Calculated properties

crystal & symmetry & system & method & remark & result \\
\hline
intermetallic IrCo$_{3}$ & No. 44 & - & PBEsol+DMFT & - & maximum long-time d-shell magnetic moment in the paramagnetic phase 0.642 μ_B; largest instantaneous d-shell magnetic moment 1.598 μ_B; effective mass enhancement 1.922 \\
TaW$_{4}$MoAs$_{6}$ (tantalum tungsten molybdenum arsenide) & No. 156 & - & PBEsol+DMFT & - & maximum long-time d-shell magnetic moment in the paramagnetic phase 0.194 μ_B; largest instantaneous d-shell magnetic moment 1.805 μ_B; effective mass enhancement 1.023 \\
Mn4FePtNi4 & P4/m & - & PBEsol+DMFT & - & maximum long-time d-shell magnetic moment in the paramagnetic phase 3.603 μ_B; largest instantaneous d-shell magnetic moment 3.748 μ_B \\
intermetallic CrRuFe$_{2}$ & No. 123 & - & PBEsol+DMFT & - & maximum long-time d-shell magnetic moment in the paramagnetic phase 0.687 μ_B; largest instantaneous d-shell magnetic moment 2.061 μ_B; effective mass enhancement 1.764 \\
intermetallic PtFe$_{6}$Ni$_{7}$ & No. 123 & at 1.5 GPa & PBEsol+DMFT & - & maximum long-time d-shell magnetic moment in the paramagnetic phase 2.346 μ_B; largest instantaneous d-shell magnetic moment 2.659 μ_B \\
TiSnTaSe$_{6}$ (titanium tin tantalum selenide) & No. 156 & - & PBEsol+DMFT & - & maximum long-time d-shell magnetic moment in the paramagnetic phase 0.054 μ_B; largest instantaneous d-shell magnetic moment 1.454 μ_B; effective mass enhancement 1.035 \\
PtV$_{2}$S$_{6}$ (platinum vanadium sulfide) & No. 12 & -1% uniaxial strain along [010] & PBEsol+DMFT & - & maximum long-time d-shell magnetic moment in the paramagnetic phase 0.066 μ_B; largest instantaneous d-shell magnetic moment 1.750 μ_B; effective mass enhancement 1.048 \\
CoSnO$_{3}$ (cobalt tin oxide) & No. 148 & - & PBEsol+DMFT & - & maximum long-time d-shell magnetic moment in the paramagnetic phase 2.888 μ_B; largest instantaneous d-shell magnetic moment 2.909 μ_B \\
MnPb$_{4}$Se$_{2}$Te$_{3}$ & No. 107 & - & PBEsol+DMFT & not the ground state & maximum long-time d-shell magnetic moment in the paramagnetic phase 4.852 μ_B; largest instantaneous d-shell magnetic moment 4.868 μ_B \\
intermetallic Ta$_{5}$Pd$_{2}$ & No. 139 & - & PBEsol+DMFT & - & maximum long-time d-shell magnetic moment in the paramagnetic phase 0.004 μ_B; largest instantaneous d-shell magnetic moment 0.802 μ_B; effective mass enhancement 1.004 \\
VIr5 & Cmmm & - & PBEsol+DMFT & - & maximum long-time d-shell magnetic moment in the paramagnetic phase 0.083 μ_B; largest instantaneous d-shell magnetic moment 1.799 μ_B; effective mass enhancement 1.036 \\
Fe$_{2}$La$_{2}$O$_{3}$S$_{2}$ & No. 139 & +1.2% uniaxial strain along [110] & PBEsol+DMFT & - & maximum long-time d-shell magnetic moment in the paramagnetic phase 3.789 μ_B; largest instantaneous d-shell magnetic moment 3.820 μ_B \\